Calculated properties

crystal & case & functional & remark & Fermi level above the amorphous InGaZn4O7 VBM at which charge states +1 and 0 have equal formation energy [eV] \\
\hline
substitutional Ga on an Hf site near the amorphous HfO2/amorphous InGaZn4O7 interface & 8-coordinated site (all O) in amorphous HfO2, 2.1 Å away from interface 2 & TASK & one site in one model; a metastable level in HSE06; involves a charge at which the stack's own anions bond to each other; the same calculation in HSE06 missed its lab check & 1.25 \\